Computed values

Q: What does RPBE//rev-vdW-DF2 give for adsorbed NH on the (100) surface of rhodium (slab area 1.16 × 10⁻¹⁴ cm² per cell) (remark: the surface itself rearranges)?
A: The average formation energy per adsorbate at a coverage of 12.0 nm⁻², relative to gas-phase NH3 and H2 is 0.84 eV and the average formation energy per adsorbate at a coverage of 13.8 nm⁻², relative to gas-phase NH3 and H2 is 0.93 eV.